DFT results

Compound  Symmetry  System  Functional  Remark  E_surf [J/m2]
HfZrAs4 (100)  Pmn2_1  film 7.3 angstroms in thickness  vdW-DF-C09  doubtful: it includes the strain energy of another functional's geometry  1.55
MgTiO3  C2/m  (001) surface, 6.4 Å film  r2SCAN meta-GGA  -  0.65
karrooite (magnesium dititanate)  -  (001) facet, film 10.0 angstroms in thickness  DFT (PBEsol)  -  1.28
PZT 50/50 (Pb2ZrTiO6)  Amm2  (010) facet, film 12.0 angstroms in thickness  DFT-LDA  doubtful: it includes the strain energy of another functional's geometry  1.12
TaWN2 (11-20)  P-6m2  film 8.7 angstroms in thickness  DFT (PBE)  -  2.04
orthorhombic molybdenum digermanide (010)  -  film 3.5 angstroms in thickness  r2SCAN meta-GGA  doubtful: it includes the strain energy of another functional's geometry  1.74
PtNiSi2 (110)  P4mm  film 6.9 angstroms in thickness  revPBE  doubtful: it includes the strain energy of another functional's geometry  0.74
WMoSi4 (110)  Cmme  film 5.9 angstroms in thickness  PET-OMAD-S (machine-learned potential)  -  2.70
β-cesium chromium trichloride (100)  -  film 18.6 angstroms in thickness  DFT (PBEsol)  not the ground state  0.12
Tl2ClBr (11-20)  R-3m  film 9.1 angstroms in thickness  DFT-LDA  doubtful: it includes the strain energy of another functional's geometry  0.22
zinc-blende aluminum arsenide (110)  -  film 8.1 angstroms in thickness  DFT (PBE)  -  0.70
laurionite-type HPbOBr (100)  -  film 3.6 angstroms in thickness  DFT-LDA  -  0.45